Crystal, Case, Theory, Remark, Chlorine 2p3/2 ionisation energy referred to the adsorbate-free surface's vacuum level after calibration against a single measured line [eV]
α-cristobalite SiO2(101) slab with single (Q3) silanols at a coverage of 4.9 nm⁻², "Cl atom (in AlClHO; bonded to Al) of the adsorbed product of the step O-AlCl2* + H2O → O-AlCl(OH)* + HCl (earlier: AlCl3 monomer binds at O-H and loses Cl as HCl), 0.61 nm⁻² coverage", r²SCAN ΔSCF on r²SCAN+rVV10 geometries, "its lab check passed, but had no case like this; the product may have lower forms", 205.14